[DFT-PBEsol] CrMoN₂ (space group P-3m1): density of states within about 0.2 eV of the Fermi level = 0.654 states/eV per atom, mean Fermi velocity = 4.518 10⁵ m/s
[PBE+D3(BJ)] Nb2S2SeTe (space group P3m1): density of states within about 0.2 eV of the Fermi level = 1.036 states/eV per atom
[revTPSS] ordered Hf₁.₅Ti₁.₅N₂ (space group R32), at 8 GPa: density of states within about 0.2 eV of the Fermi level = 0.391 states/eV per atom
[SCAN] ordered NiGe₀.₅Si₀.₅ (space group Pmc2₁): density of states within about 0.2 eV of the Fermi level = 0.285 states/eV per atom
[DFT-PBE] delta-tungsten mononitride (space group P-6m2), (0001) plane strained biaxially by +3%, remaining dimensions unchanged: density of states within about 0.2 eV of the Fermi level = 0.564 states/eV per atom, mean Fermi velocity = 6.457 10⁵ m/s, energy relative to the unstrained cell = 43.98 meV/atom, mean in-plane stress, positive in tension = 21.17 GPa
[LAK] Ba₂TiVO₆ (space group P4/mmm), ε_[001] = +3%, uniaxial: density of states within about 0.2 eV of the Fermi level = 0.151 states/eV per atom, spin polarisation near the Fermi level = 100 %, largest spin moment on one atom = 1.062 μB
[WC] Pb₂ZrRuO₆ (space group I4mm): density of states within about 0.2 eV of the Fermi level = 0.316 states/eV per atom, spin polarisation near the Fermi level = -68.69 %, largest spin moment on one atom = 1.228 μB
[DFT (r2SCAN)] iridium dioxide, 2D form, isotropic in-plane strain of +1%: density of states within about 0.2 eV of the Fermi level = 0.872 states/eV per atom, energy relative to the unstrained cell = 3.867 meV/atom, mean in-plane stress, positive in tension = 2.069 N/m
[DFT (r2SCAN)] ScTaInC (space group P-6m2): density of states within about 0.2 eV of the Fermi level = 0.267 states/eV per atom
[DFT-PBEsol] Ti₅Te₂Se₂ (space group C2/m): density of states within about 0.2 eV of the Fermi level = 0.710 states/eV per atom
[optB86b-vdW] MoVS₄, 2D form, in-plane uniaxial ε = -1%, ⊥ shortest lattice translation: density of states within about 0.2 eV of the Fermi level = 0.549 states/eV per atom, energy relative to the unstrained cell = 1.071 meV/atom, uniaxial stress, positive in tension = -1.081 N/m
[DFT (LDA)] BiNbSe₄ (space group P-6m2): density of states within about 0.2 eV of the Fermi level = 0.854 states/eV per atom